DFT results

MnNiP(010) surface [Pnma] (film thickness 6.9 Å) was studied in GGA-PBE, where its surface energy per unit area equals 1.69 J/m².

An ultrathin sheet of ordered WS1.5Se0.5 [Pmn21] (1-layer-thick film) was studied in PBE+D3(BJ), where its computed smallest direct gap equals 1.822 eV.

Within SevenNet-l3i5 (machine-learned potential), Ti2SO3 [Amm2] is found to have a G_VRH of 62.45 GPa, a polycrystalline Young's modulus (Hill) of 163.2 GPa, a Γ-point frequency of the computational cell's topmost phonon branch of 703.8 cm-1, a Poisson's ratio (Hill) of 0.307, a longitudinal wave velocity of the polycrystalline aggregate of 7.589 km s⁻¹ and a polycrystalline transverse sound velocity of 4.008 km s⁻¹.

Within Stillinger-Weber (force field), Cd2HgSe3 [P3m1] is found to have a G_VRH of 26.47 GPa, a polycrystalline Young's modulus (Hill) of 68.05 GPa, a C11 of 91.32 GPa, a C12 of 35.08 GPa, a C13 of 32.27 GPa and a C33 of 94.19 GPa.

ordered Cs0.5Rb0.5O [Imm2] was studied in RPBE, where its alloy formation enthalpy from the Immm parent compounds CsO and RbO equals 4.851 meV per atom.

The (100) surface of Ga3AsSb2 [I-4m2] (8.5 Å film) was studied in r2SCAN+D4 (remark: doubtful: it includes the strain energy of another functional's geometry), where its surface energy per unit area equals 0.69 J/m².

Within LDA, a neutral P-on-Ga antisite in Ga2InP3 [I-4m2] (calculated in a cell of 30 atoms) is found to have a computed widest band gap in the vicinity of the Fermi level of 0.386 eV and a computed gap between the highest occupied and lowest unoccupied levels of 0.353 eV.

Within GGA-PBE, a neutral vanadium self-interstitial in NbO5V [P1] (calculated in a cell of 28 atoms) is found to have a computed widest band gap in the vicinity of the Fermi level of 1.466 eV and a computed gap between the highest occupied and lowest unoccupied levels of 0.036 eV.

ScInN2 [C2/m] was studied in GGA-PBEsol (remark: doubtful), where its effective mass of electrons equals 0.63 mₑ.

Within PET-OMAD-S (machine-learned potential), ordered Cd0.5Hg0.5S0.5Se0.5 [P3m1] is found to have a G_VRH of 14.00 GPa, a polycrystalline Young's modulus (Hill) of 38.63 GPa, a C11 of 73.27 GPa, a C12 of 47.49 GPa, a C13 of 38.59 GPa and a C33 of 85.27 GPa.

The (001) surface of rock-salt NaF [Fm-3m] (7.0 Å film) was studied in HSE06@PBE, where its electron affinity equals 0.99 eV.

Within r²SCAN, GeIr(001) surface [Pnma] (film thickness 9.4 Å) is found to have an electron work function of 4.65 eV.

An ultrathin sheet of ordered AlSe0.5S0.5 [P63mc] (3-layer slab) was studied in LDA, where its hole eff. mass (directional harmonic avg.) equals 4.940 mₑ.

GaHgInTe4 [I-4] was studied in r2SCAN+rVV10, where its computed widest band gap in the vicinity of the Fermi level equals 1.020 eV and its computed gap between the highest occupied and lowest unoccupied levels equals 1.020 eV.

An ultrathin sheet of ordered InSe0.5S0.5 [P63mc] (1-layer-thick film) was studied in PBEsol+D3(BJ) (remark: doubtful: it includes the strain energy of another functional's geometry), where its ΔE_f equals -0.41 eV/atom.

Within GGA-PBEsol, AlNaO2 [P41212] is found to have a hole eff. mass (directional harmonic avg.) of 2.422 mₑ and a Γ-point frequency of the computational cell's topmost phonon branch of 861.1 cm-1.